Simulation summary

Within vdW-DF-cx, Pb3O2(OH)2 [P-421c] is found to have a volume per atom of 16.3 A^3/atom. CaBe₂As₂ [Pnma, #62] was studied in r2SCAN+rVV10, where its magnetic moment equals 0.00 μB/atom. CsCu3Co4Ge2O12 [C2/m] was studied in r2SCAN+U, where its tensile modulus equals 107 GPa. Ac₃AlSe₆ [Cmc2₁, #36] was studied in r2SCAN, where its bulk modulus B_0 equals 48 GPa. Within r2SCAN+rVV10, Cu3TiTe4 [P-43m] is found to have a modulus of rigidity of 15 GPa and a tensile modulus of 40 GPa. Within r2SCAN, CaLa₂Ga [P4/mmm, #123] is found to have a formation energy from the elements of -0.23 eV per atom. Within r2SCAN+rVV10, Al₇O₂ [P-3m1, #164] is found to have a weighted surface energy of the Wulff shape of 1.18 J/m2, a dominant facet family's share of the equilibrium crystal shape (ECS) area of 25 %, a Wulff shape flatness of 1.23, an elongation of the Wulff shape of 1, a sphericity of the Wulff shape of 0.93 and an E_f of a 5 nm nanoparticle of -1.021 eV per atom. Within PBEsol, CsBa₁₆O₁₆ [Cmmm, #65] is found to have a volume per atom of 26.3 A^3/atom.